Simulation summary

- α-cristobalite SiO2(101) with 4.9 single silanols per nm², band of the bend of OH bonded to Hf and Si (mixed with the bend of OH bonded to Hf; Hf-O stretch of OH bonded to Hf; the lower in wavenumber of 2 such; 2 modes per cell) at the reacting site before the step Hf-O-H* + SiMe3(NMe2) → Hf-O-SiMe3* + HNMe2 (earlier: HfCl4 binds at O-H and loses Cl as HCl, then H2O replaces the grafted group's Cl with OH, releasing HCl (three times)), 1.6 nm² cell: DFT-PBEsol (remark: such values missed their lab check in r2SCAN+rVV10; less sure, as it couples to atoms that were held) ω_harm (intensity-weighted mean) 542 1/cm